{"compound": "MgNi₂Si₂", "space_group": "I4/mmm, tetragonal", "system": "(100)-oriented surface, 11.4-Å-thick slab", "method": "MACE-MPA-0 (machine-learned potential)", "surface energy γ [J m-2]": 1.3}
{"compound": "SnGeO4", "space_group": "Pmmm", "system": "(001) surface, 9.8 Å film", "method": "rigid-ion Morse (force field)", "surface energy γ [J m-2]": 1.9}
{"compound": "NaO2Cl", "space_group": "C2/c", "system": "(100) surface, 8.7 Å film", "method": "PBEsol", "surface energy γ [J m-2]": 0.2}
{"compound": "YIrBi", "space_group": "P-62m", "system": "(10-10) surface, 19.7 Å film", "method": "vdW-DF-cx", "remark": "doubtful: it includes the strain energy of another functional's geometry", "surface energy γ [J m-2]": 1.4}